{"compound": "AgAu₄In", "space_group": "Cmmm", "method": "r2SCAN", "reflectance (450 nm) [%]": 56, "reflectance (550 nm) [%]": 79, "reflectance (633 nm) [%]": 83, "reflectance (650 nm) [%]": 83}
{"compound": "Nd₃Pt₇Sb₄", "space_group": "C2/m", "method": "r2SCAN", "reflectance (450 nm) [%]": 50, "reflectance (550 nm) [%]": 49, "reflectance (633 nm) [%]": 50, "reflectance (650 nm) [%]": 50}
{"compound": "ZrTiCu₂Sn₄", "space_group": "P4mm", "method": "r2SCAN", "reflectance (450 nm) [%]": 54, "reflectance (550 nm) [%]": 55, "reflectance (633 nm) [%]": 57, "reflectance (650 nm) [%]": 57}
{"compound": "Gd₂PtAl₆Si₄", "space_group": "R-3m", "method": "r2SCAN", "reflectance (450 nm) [%]": 48, "reflectance (550 nm) [%]": 50, "reflectance (633 nm) [%]": 52, "reflectance (650 nm) [%]": 52}
{"compound": "Sr₃Mg₂In", "space_group": "P-3m1", "method": "r2SCAN", "reflectance (450 nm) [%]": 61, "reflectance (550 nm) [%]": 66, "reflectance (633 nm) [%]": 60, "reflectance (650 nm) [%]": 59}
{"compound": "Ca₄Ni₃Cu", "space_group": "Pmm2", "method": "r2SCAN", "reflectance (450 nm) [%]": 50, "reflectance (550 nm) [%]": 51, "reflectance (633 nm) [%]": 50, "reflectance (650 nm) [%]": 51}
{"compound": "TbCuIn", "space_group": "P-62m", "method": "r2SCAN", "reflectance (450 nm) [%]": 49, "reflectance (550 nm) [%]": 53, "reflectance (633 nm) [%]": 52, "reflectance (650 nm) [%]": 53}
{"compound": "YbIrIn₅", "space_group": "P4/mmm", "method": "r2SCAN", "reflectance (450 nm) [%]": 59, "reflectance (550 nm) [%]": 56, "reflectance (633 nm) [%]": 62, "reflectance (650 nm) [%]": 62}